GaAlAs₂:Cd (P-4m2, 12.5% of Ga sites, [Cd] = 1.4×10²¹ cm⁻³), ordered alloy, neutral dopants in a periodic supercell, undoped r2SCAN lattice parameters, without SOC by r2SCAN meta-GGA (remark: not checked against measurements) -> Fermi level below the valence band edge (undoped host with as many holes in rigid bands) 0.287 eV, density of states at the Fermi level (undoped host with as many holes in rigid bands) 7.6e+21 per eV per cm³
GaSb (F-43m) with a substitutional zinc concentration of 1.1×10²¹ cm⁻³ (6.25% of the gallium sublattice), periodically arranged neutral impurities, cell dimensions from r2SCAN+rVV10 for the undoped crystal, no spin-orbit interaction by LAK on r2SCAN geometries (remark: not checked against measurements) -> Fermi level below the valence band edge (undoped host with as many holes in rigid bands) 0.388 eV, density of states at the Fermi level (undoped host with as many holes in rigid bands) 4.7e+21 per eV per cm³
Ga-site-doped GaSb (F-43m) with 2.7×10²⁰ Mg atoms per cm³ (1.56% of that sublattice), periodically arranged neutral impurities, cell dimensions from r2SCAN+rVV10 for the undoped crystal, no spin-orbit interaction by LAK on r2SCAN geometries (remark: not checked against measurements) -> Fermi level below the valence band edge 0.159 eV, Fermi level below the conduction band edge 0.917 eV
Si (Fd-3m) with Be on 0.781% of the Si sites (3.9×10²⁰ cm⁻³), periodic array of neutral dopants, at the undoped r2SCAN lattice, no spin-orbit coupling by HSE06 on r2SCAN geometries (remark: not checked against measurements) -> Fermi level below the valence band edge (undoped host with as many holes in jellium) 0.259 eV
2H-WS2 (P63/mmc) with Sb on 2.08% of the S sites (7.7×10²⁰ cm⁻³), bulk layered crystal, periodic array of neutral dopants, at the undoped r2SCAN+rVV10 lattice, no spin-orbit coupling by TASK on r2SCAN+rVV10 geometries (remark: not checked against measurements) -> Fermi level below the valence band edge (undoped host with as many holes in rigid bands) 0.441 eV, density of states at the Fermi level (undoped host with as many holes in rigid bands) 3e+21 per eV per cm³
Sb-site-doped InSb (F-43m) with 9.0×10²⁰ C atoms per cm³ (6.25% of that sublattice), periodically arranged neutral impurities, cell dimensions from r2SCAN+rVV10 for the undoped crystal, no spin-orbit interaction by LAK on r2SCAN geometries (remark: not checked against measurements) -> Fermi level below the valence band edge (undoped host with as many holes in rigid bands) 0.305 eV, density of states at the Fermi level (undoped host with as many holes in rigid bands) 4.9e+21 per eV per cm³
Sb-site-doped AlSb (F-43m) with 5.4×10²⁰ Ge atoms per cm³ (3.12% of that sublattice), periodically arranged neutral impurities, cell dimensions from r2SCAN+rVV10 for the undoped crystal, no spin-orbit interaction by r2SCAN meta-GGA (remark: not checked against measurements) -> Fermi level below the valence band edge (undoped host with as many holes in rigid bands) 0.174 eV, density of states at the Fermi level (undoped host with as many holes in rigid bands) 4.7e+21 per eV per cm³
Te-site-doped CdTe (F-43m) with 2.3×10²⁰ As atoms per cm³ (1.56% of that sublattice), periodically arranged neutral impurities, cell dimensions from r2SCAN+rVV10 for the undoped crystal, no spin-orbit interaction by r2SCAN meta-GGA (remark: not checked against measurements) -> Fermi level below the valence band edge 0.075 eV, Fermi level below the conduction band edge 1.240 eV
SiGe (F-43m) with a substitutional zinc concentration of 1.5×10²¹ cm⁻³ (6.25% of the silicon sublattice), ordered alloy, neutral dopants in a periodic supercell, undoped r2SCAN lattice parameters, without SOC by r2SCAN meta-GGA (remark: not checked against measurements) -> Fermi level below the valence band edge (undoped host with as many holes in jellium) 0.668 eV
Ge (Fd-3m) with Zn on 1.56% of the Ge sites (6.8×10²⁰ cm⁻³), periodic array of neutral dopants, at the undoped r2SCAN lattice, no spin-orbit coupling, conduction band edge taken at L by r2SCAN meta-GGA (remark: not checked against measurements) -> Fermi level below the valence band edge (undoped host with as many holes in rigid bands) 0.495 eV, density of states at the Fermi level (undoped host with as many holes in rigid bands) 4.8e+21 per eV per cm³
P-site-doped BP (F-43m) with 6.7×10²⁰ Ge atoms per cm³ (1.56% of that sublattice), periodic dopants in the neutral charge state, lattice vectors of the r2SCAN-relaxed undoped host, spin-orbit effects omitted by LAK on r2SCAN geometries (remark: not checked against measurements) -> Fermi level below the valence band edge 0.213 eV, Fermi level below the conduction band edge 1.878 eV
S-site-doped 2H-MoS₂ (P63/mmc) with an atomic ratio N/(S + N) of 2.08% (7.7×10²⁰ cm⁻³), neutral dopants periodically arranged in the layered bulk, cell fixed to the undoped r2SCAN+rVV10 one, spin-orbit interaction omitted by r2SCAN on r2SCAN+rVV10 geometries (remark: not checked against measurements) -> Fermi level below the valence band edge (undoped host with as many holes in jellium) 0.380 eV
Si₃Ge:Tl (P-4m2, [Tl] = 3.8×10²⁰ cm⁻³, 1.04% of Si sites), chemically ordered alloy, neutral supercell dopants, site coordinated by 2 Si + 2 Ge, host r2SCAN lattice constants, mm2 site symmetry, SOC neglected by r2SCAN meta-GGA (remark: not checked against measurements; another form is close in energy, and other methods may prefer it) -> Fermi level below the valence band edge (undoped host with as many holes in jellium) 0.187 eV
In-site-doped InSb (F-43m) with 2.3×10²⁰ Be atoms per cm³ (1.56% of that sublattice), periodically arranged neutral impurities, cell dimensions from r2SCAN+rVV10 for the undoped crystal, no spin-orbit interaction by LAK on r2SCAN geometries (remark: not checked against measurements) -> Fermi level below the valence band edge 0.124 eV, Fermi level below the conduction band edge 0.475 eV
GaP (F-43m) with a substitutional germanium concentration of 1.5×10²¹ cm⁻³ (6.25% of the phosphorus sublattice), periodic dopants in the neutral charge state, lattice vectors of the r2SCAN-relaxed undoped host, spin-orbit effects omitted by HSE06 on r2SCAN geometries (remark: not checked against measurements) -> Fermi level below the valence band edge 0.278 eV, Fermi level below the conduction band edge 2.273 eV
GaAlAs₂:Zn (P-4m2, 12.5% of Al sites, [Zn] = 1.4×10²¹ cm⁻³), ordered alloy, neutral dopants in a periodic supercell, undoped r2SCAN lattice parameters, without SOC by TASK on r2SCAN geometries (remark: not checked against measurements) -> Fermi level below the valence band edge (undoped host with as many holes in jellium) 0.294 eV